* CaCoSi2O6 pyroxene: r²SCAN+U, with HSE06's ε∞ static k value 8.4; vs expt.: static permittivity 8.94 (ceramic, at 1 MHz, 93.6% dense, not porosity corrected)
* Er2(SO4)3 (space group Pbcn): HSE static k value 6.0
* anatase TiO2: r²SCANh static k value 42.8; vs expt.: static permittivity 31 (anatase, 298 K, at 1 MHz)
* sulvanite Cu3NbSe4: HSEsol static k value 6.5
* KNdW2O8 (space group C2/m): HSE static k value 12.5
* MgCdSn2P4 (space group I-4): HSEsol static k value 11.1
* Sm2MnTiO6 (space group P2_1/c): r²SCAN+U, with HSE06's ε∞ static k value 27.1
* CuPt-ordered Ga2AsP (space group R3m): HSE06+D3 static k value 11.4
* Ge(SeO3)2 (space group P2_1/c): r²SCANh static k value 7.0
* ZnAl2Te4 (space group I-4): r²SCAN static k value 9.6
* GaNb3O9 (space group Pmc2_1): r²SCAN static k value 34.2
* La3YO6 (space group Ia-3): HSE static k value 16.1
* LaMo2O6 (space group P2_1): r²SCAN+U, with HSE06's ε∞ static k value 24.2
* La2Zr2O7 pyrochlore: HSE static k value 30.4; vs expt.: static permittivity 25 (ceramic)
* Zn3MnS4 (space group P3m1): r²SCAN+rVV10, with HSE06's ε∞ static k value 7.9
* MgFeO(BO3) (space group Pnma): r²SCAN+U, with HSE06's ε∞ static k value 11.8
* YAlO3 (space group Pnma): r²SCAN static k value 16.8; vs expt.: static permittivity 16 (298 K)
* InPS4 (space group I-4): B3LYP static k value 7.9
* HgZn3Se4 (space group Pmn2_1): HSEsol static k value 10.4
* rhombohedral BiAlO3 (space group R3c): r²SCAN0 static k value 36.8; vs expt.: static permittivity 94.2 (rhombohedral, ceramic, 298 K)
* Sr4V4O11 (space group Cmmm): r²SCAN+U, with HSE06's ε∞ (remark: relaxed again into space group C2/m) static k value 28.1
* Cu2ZnSiTe4 (space group I-4): r²SCAN static k value 12.5
* Na2AgP (space group Cmcm): r²SCAN+rVV10 static k value 16.2
* Ag2MgGeSe4 (space group I-4): r²SCANh static k value 8.8